T-phase (P42/nmc) HfO2 (001) film with 2 layers of metal ions and vacuum on both sides, Miller indices refer to a 3.6 × 3.6 × 5.2 Å cell, 2 O per 25 Å² cell on each surface replaced by 2 F each / r2SCAN+rVV10 (remark: not checked against measurements; the film left that phase as it relaxed, and what it became depends on the search; the k-mesh can miss a band edge) / mean IE of the two faces 8.04 eV / E_vac − E_CBM averaged over both faces 2.72 eV / computed energy gap (counting any surface states) 5.33 eV